Calculated properties

* rubidium sodium ruthenium oxide (RbNaRuO₄) (P2₁/m): DFT-r2SCAN volume per atom 18.3 Å^3/atom
* K3TlBe2F8 (P-3m1): DFT-r2SCAN density of states effective mass for electrons 3.9 m₀, CB effective density of states at 300 K 1.9e+20 per cm³, gap to the next-higher conduction band 0.82 eV, hole effective mass 16 m₀, effective hole mass for density of states calculations 16 m₀, effective density of states for holes at T = 300 K 1.6e+21 per cm³